| Formula | Case | Functional | Remark | Mo-Mo bond length (min) [Å] | Longest Mo–Mo bond [Å] | Minimum Mo–Si bond distance to the adsorbed species [Å] | Longest Mo–Si(ads) bond length [Å] |
|---|---|---|---|---|---|---|---|
| adsorbate-free Mo (110) facet | surface Mo atom (bonded to 10 Mo, and to 2 Si of the adsorbate; level with the adsorbate-free surface's top heavy atom) beside reacted Si2Cl6 (split into 2 × ClSi (on Mo) and 4 × Cl (on Mo)), at a coverage of 0.89/nm² | r2SCAN+rVV10 | other products may be lower | 2.65 | 3.20 | 2.39 | 2.43 |